r2SCAN run on MnFe4Al8 (I4/mmm) finished: magnetic moment per atom = 0.8 μ_B/atom
DD-r2SCANH run on antifluorite K2O (Fm-3m) finished: theoretical bandgap energy = 4.7 eV
r2SCAN run on Sr2LaFe3O9 (P-3m1) finished: theoretical bandgap energy = 0.3 eV
PET-MAD, quasi-harmonic to first order (on a structure that the potential relaxed and DFT didn't) run on LaYSi2O7 (C2) finished: average linear thermal expansion coefficient at 300 K (machine-learning potential) = 2.6 ppm/K, average linear CTE (300–1000 K, MLIP) = 3.8 ppm/K, Grüneisen γ (300 K, ML potential) = 0.43
r2SCAN run on VW2Be3 (P6_3/mmc) finished: volume per atom = 12 Å^3/atom
r2SCAN run on Ag3ReO5 (R-3) finished: volume per atom = 17 Å^3/atom
r2SCAN+rVV10 run on AgFeCrF7 (Cmc2_1) finished: magnetic moment per atom = 0.0 μ_B/atom
r2SCAN run on ordered Rb0.5Li0.5FeO2 (Pma2) finished: formation enthalpy = -1.8 eV per atom
r2SCAN run on cubic BAs (F-43m) finished: high-frequency dielectric constant ε∞ (r2SCAN) = 9.32
r2SCAN+rVV10 run on CsSrSb (P4/nmm) finished: formation enthalpy = -1.0 eV per atom
PBE run on Li7Ge2 (Cmmm) finished: volume per atom = 15 Å^3/atom
the learned potential PET-OMATPES, at its own relaxed structure and not DFT's run on CoHf3Se8 (P-3m1) finished: volume from machine-learning force field relaxation without DFT refinement = 24.50 Å^3/atom, MLIP formation energy of the MLIP-relaxed structure = -1.163 eV per atom, ML-potential energy above competing phases at the potential's own optimised structure = 93 meV atom⁻¹
r2SCAN+U run on Ag2NiFeO4 (C2/m) finished: max. atomic moment = 3.97 μ_B, Js = 0.00 T, magnitude of the spin polarisation of the Fermi-level density of states = 0.0 %, E(lowest non-FM order) − E(FM) = -17 meV per magnetic atom
r2SCAN run on EuSi2 (I41/amd) finished: formation enthalpy = -0.6 eV per atom
r2SCAN+rVV10 run on RbSc2SbSe5 (P2_1/m) finished: volume per atom = 27 Å^3/atom
r2SCAN run on WReB2 (Amm2), spin-restricted finished: density ρ = 16.00 g/cm^3, cohesive energy (E_coh) = 7.19 eV per atom, electronic density of states at the Fermi level N(EF) = 0.39 per eV per atom